{"compound": "Ge(100)-(2×1), with one Br on each dimer atom", "system": "etch step (*Ge)2(*GeBr)GeBr + H2O(g) → (*Ge)2(*GeBr)Ge(OH) + HBr(g) (H2O replacing Br), 1.28 nm² cell", "method": "r²SCAN+rVV10", "new Ge-O bond length in the product [angstrom]": 1.78}